First-principles data

| Formula | Functional | Log10 of the forward rate constant in s⁻¹ (200 °C) | Log10 of the forward rate constant in s⁻¹ (300 °C) | Log10 of the forward rate constant in s⁻¹ (400 °C) | Log10 of the backward rate constant in s⁻¹ (300 °C, per site at unit coverages) |
|---|---|---|---|---|---|
| elementary step CH₂CHCH* + * → C₂H₂* + CH₂* on Cu(111) | harmonic transition-state theory on RPBE//rev-vdW-DF2 | -3.0 | -0.2 | 1.8 | 7.8 |